Calculations on AcNbO₃ (actinium niobium oxide) (space group No. 74) with DFT-PBEsol yield a magnetic moment of 0.00 μB per atom. Calculations on MgCu2-type Zn₂Zr with DFT (r2SCAN) yield a magnetic moment of 0.37 μB per atom. In experiments on Zn2Zr (Fd-3m), the saturation moment per atom is 0.04 μB (0 K, sample A).